## orthorhombic chromium(VI) oxide (Ama2, orthorhombic), -1.2% biaxial strain in the (001) plane
vdW-DF2 results
remark: doubtful: the k-points may have missed a band edge, or a crossing of bands
electron effective mass m*: 5.36 mₑ

## tetragonal KCo2Se2 (I4/mmm, tetragonal), at 1.5 GPa
PBE results
volume: 19.5 A^3/atom

## PbTi2SnO6 (P4/mmm)
MACE-MPA-0+D3(BJ) (machine-learned potential) results
remark: without LO-TO splitting
top zone-centre optical mode: 741 cm^-1

## monoclinic Pd4GeSi3 (P21/m, monoclinic)
TPSS results
electronic density of states near the Fermi level (within about 0.4 eV): 0.280 states/eV per atom